We ran r2SCAN on Sc2OSe2 (C2/m) and found that its enthalpy of formation is -2.56 eV atom⁻¹.
When Ag₂MnSnS₄ (No. 82) is calculated with HSE06, on the structure from r2SCAN, of the electrons alone, at long wavelengths, the birefringence magnitude is 0.016 and the refractive index is 2.412.
We ran r2SCAN+D4 on the (0001) surface of Sc2SBr2 (R-3m) and found that its WF is 3.96 eV.
We ran BSE on r2SCAN on Sr₇W₄O₁₉ (No. 12) and found that its O K-edge linear dichroism is 1.42 Mb and its BSE core-exciton binding energy of the first O K-edge peak is 0.9 eV.